{"compound": "(100) La2Pt2In surface", "space_group": "P4/mbm, tetragonal", "system": "3.9 Å film", "method": "DFT-r2SCAN", "remark": "doubtful", "density of states within about 0.2 eV of the Fermi level [states/eV per atom]": 0.906}
{"compound": "CoAg2Cu3", "space_group": "P-3m1", "method": "DFT-PBEsol", "density of states within about 0.2 eV of the Fermi level [states/eV per atom]": 0.544, "spin polarisation near the Fermi level [%]": -44.02, "largest spin moment on one atom [μB]": 1.641}
{"compound": "(100) ZrNb2C2 surface", "space_group": "Immm, orthorhombic", "system": "9.7 Å film", "method": "DFT-r2SCAN", "density of states within about 0.2 eV of the Fermi level [states/eV per atom]": 0.404}
{"compound": "(001) LaRuSn surface", "space_group": "C2/m, monoclinic", "system": "5.0 Å film", "method": "DFT-r2SCAN", "density of states within about 0.2 eV of the Fermi level [states/eV per atom]": 0.304}
{"compound": "BaSr", "system": "(001) film, about 10 Å thick, with Cs for the outermost Ba", "method": "DFT-r2SCAN", "density of states within about 0.2 eV of the Fermi level [states/eV per atom]": 1.279}
{"compound": "Y2Rh2Zn", "space_group": "Immm, orthorhombic", "method": "r2SCAN+D3(BJ)", "density of states within about 0.2 eV of the Fermi level [states/eV per atom]": 0.487}
{"compound": "(100) La3Si2C2 surface", "space_group": "I4/mmm, tetragonal", "system": "5.7 Å film", "method": "r2SCAN+SOC", "density of states within about 0.2 eV of the Fermi level [states/eV per atom]": 0.728}
{"compound": "(100) NbPt2Pd6 surface", "space_group": "C2/m, monoclinic", "system": "11.1 Å film", "method": "HSE12s", "density of states within about 0.2 eV of the Fermi level [states/eV per atom]": 0.541}
{"compound": "YScAu2Ga2", "space_group": "P-3m1", "method": "DFT-PBEsol", "density of states within about 0.2 eV of the Fermi level [states/eV per atom]": 0.433, "shear modulus (Hill average) [GPa]": 54.93, "Young's modulus (Hill average) [GPa]": 140.6, "elastic constant C11 [GPa]": 226.9, "elastic constant C12 [GPa]": 99.49, "elastic constant C13 [GPa]": 55.39}
{"compound": "Ag4SnSb", "space_group": "P4/mmm", "system": "(101) surface, 13.6 Å film", "method": "DFT-PBEsol", "remark": "doubtful", "density of states within about 0.2 eV of the Fermi level [states/eV per atom]": 0.353}
{"compound": "Ti2MoAl", "system": "(110) film, about 14 Å thick, with Ta for the outermost Ti", "method": "LDA+SOC", "density of states within about 0.2 eV of the Fermi level [states/eV per atom]": 0.729}
{"compound": "ordered PdIn0.5Al0.5", "system": "film, in (110) orientation,, about 9 Å thick", "method": "DFT-HSE06", "density of states within about 0.2 eV of the Fermi level [states/eV per atom]": 0.280}
{"compound": "(11-20) Zr2S3 surface", "space_group": "R-3, rhombohedral", "system": "9.2 Å film", "method": "DFT-HSE06", "density of states within about 0.2 eV of the Fermi level [states/eV per atom]": 0.259}
{"compound": "Ti3Mo3Al2", "space_group": "R32, rhombohedral", "method": "TM", "density of states within about 0.2 eV of the Fermi level [states/eV per atom]": 1.139}
{"compound": "TaCu5", "space_group": "P4/mmm, tetragonal", "method": "DFT-HSE06", "density of states within about 0.2 eV of the Fermi level [states/eV per atom]": 0.403}
{"compound": "(10-10) AuBi2Sb surface", "space_group": "R-3m, rhombohedral", "system": "6.2 Å film", "method": "DFT-PBEsol", "density of states within about 0.2 eV of the Fermi level [states/eV per atom]": 0.363}
{"compound": "(010) IrNi5 surface", "space_group": "Amm2, orthorhombic", "system": "3.8 Å film", "method": "DFT-r2SCAN", "density of states within about 0.2 eV of the Fermi level [states/eV per atom]": 0.971, "spin polarisation near the Fermi level [%]": -63.31, "largest spin moment on one atom [μB]": 1.300}
{"compound": "(110) CuSnSb2 surface", "space_group": "I-42d, tetragonal", "system": "6.5 Å film", "method": "r2SCAN+SOC", "remark": "doubtful", "density of states within about 0.2 eV of the Fermi level [states/eV per atom]": 0.571}
{"compound": "(110) AuCu2Zn surface", "space_group": "Pmmm, orthorhombic", "system": "17.4 Å film", "method": "DFT-r2SCAN", "density of states within about 0.2 eV of the Fermi level [states/eV per atom]": 0.284}
{"compound": "VPt", "space_group": "P4/mmm", "system": "(110) surface, 9.4 Å film", "method": "DFT-PBEsol", "density of states within about 0.2 eV of the Fermi level [states/eV per atom]": 1.069}
{"compound": "Nb2WS6", "space_group": "C2/m, monoclinic", "system": "ultrathin sheet, 2 layers", "method": "r2SCAN+rVV10+SOC", "remark": "doubtful", "density of states within about 0.2 eV of the Fermi level [states/eV per atom]": 0.311}
{"compound": "LaFe2Si", "space_group": "R-3m", "system": "(11-20) surface, 4.0 Å film", "method": "PBEsol+SOC", "density of states within about 0.2 eV of the Fermi level [states/eV per atom]": 1.254, "largest spin moment on one atom [μB]": 2.089, "largest orbital moment on one atom, in size [μB]": 0.063}
{"compound": "LaAgGa2Al", "space_group": "I-4m2, tetragonal", "method": "SG4", "density of states within about 0.2 eV of the Fermi level [states/eV per atom]": 0.252}
{"compound": "(10-10) Ti6AuAs2 surface", "space_group": "P-62m, hexagonal", "system": "12.1 Å film", "method": "r2SCAN+D3(BJ)-ATM+SOC", "density of states within about 0.2 eV of the Fermi level [states/eV per atom]": 1.120}